DFT results

Formula	Space group	Case	Method	Remark	Result	measured
orthorhombic V-W compound VW2	Fmmm	-	RPBE	-	density of states within about 0.2 eV of the Fermi level 0.595 states/eV per atom; mean Fermi velocity 5.779 10⁵ m/s	-
orthorhombic Zr3MoN4 (zirconium molybdenum nitride)	Cmmm	-	PBE	doubtful: it includes the strain energy of another functional's geometry	formation energy -1.56 eV per atom	-
NaNbO3	R3m	+0.8% biaxial strain in the (0001) plane	r2SCAN	-	strain normal to the (0001) plane -0.675 %	-
Na3AgO3	P42/mnm	-	SevenNet-l3i5 (machine-learned potential)	-	bulk modulus 39 GPa	-
BaSrZr2O6	Fm-3m	-2.4% biaxial strain in the (001) plane	HSE06@PBE	-	calculated smallest direct gap 5.173 eV	-
monoclinic TaNbO5 (tantalum niobium oxide)	P2_1/m	-2.4% uniaxial strain along [010]	PBE0@PBE	-	calculated smallest direct gap 4.741 eV	-
orthorhombic Al3As2P	Cmc2_1	-	PBEsol	-	longitudinal speed of sound in a polycrystal 6.297 km/s; transverse speed of sound in a polycrystal 3.486 km/s; elastic Debye temperature 412.3 K	-
rhombohedral Ta4MoC5 (tantalum molybdenum carbide)	R-3m	-	PBE	-	density of states within about 0.2 eV of the Fermi level 0.359 states/eV per atom	-
zinc-blende gallium(III) nitride	-	-	GW (G₀W₀@PBE)	-	calculated smallest direct gap 2.935 eV	band gap 3.3 eV (zincblende, extrapolated to 0 K)
polar orthorhombic hafnium dioxide	Pca2_1	-	GW (G₀W₀@PBE)	-	calculated band gap 6.02 eV	HfO2 (phase not stated): band gap 5.5 eV (bulk)
YSc2Al2Sb5	R3m	-	MACE-MPA-0 (machine-learned potential)	-	lowest optical phonon at the zone centre (negative if imaginary) 42.18 cm⁻¹	-
anatase-type stannic oxide	I4_1/amd	-	GW (G₀W₀@PBE)	-	calculated smallest direct gap 3.529 eV	SnO2 (P42/mnm): band gap 3.6 eV (bulk)
cubic magnesium dioxide	Pa-3	+1% biaxial strain in the (110) plane, other dimensions held	LDA	-	lowest optical phonon at the zone centre (negative if imaginary) 219.1 cm⁻¹; mean electronic relative permittivity 3.011; long-wavelength refractive index (mean over directions) 1.735	-
hexagonal KMgScH6 (potassium magnesium scandium hydride)	P-6m2	-	PBEsol	-	hole mass (harmonic mean over directions) 0.500 m_e	-
rhombohedral InCu3O2 (indium copper oxide)	R-3m	+3.6% biaxial strain in the (0001) plane, other dimensions held	CHGNet 0.3.0 (machine-learned potential)	-	energy relative to the unstrained cell 13.03 meV/atom; mean in-plane stress, positive in tension 3.671 GPa	-
monoclinic Hf-Co-Cu compound Hf4CoCu	C2/m	-0.75% uniaxial strain along [010]	MACE-MPA-0 (machine-learned potential)	-	energy relative to the unstrained cell 0.480 meV/atom; uniaxial stress, positive in tension -1.124 GPa	-